Task: estimate the r2SCAN+rVV10 result for Th₃RuTe₂ (Cmcm).
Answer: atomic volume 27.4 Å3/atom

Task: estimate the DFT-HSE06 result for layered perovskite NaLaTiO₄.
Answer: atomic volume 13.2 Å3/atom